DFT results

Formula; Functional; Shortest W–F bond distance between the central atom and a ligand [Å]; Maximum centre–ligand W–F bond distance [Å]; W-N bond length (central atom to ligand) [Å]; Intrinsic atomic orbital (IAO) charge of the central W atom [e]; Central-atom W charge from Bader charge analysis [e]
gaseous WF5(NHMe); PBE0-D3(BJ); 1.839; 1.867; 1.924; 2.33; 3.39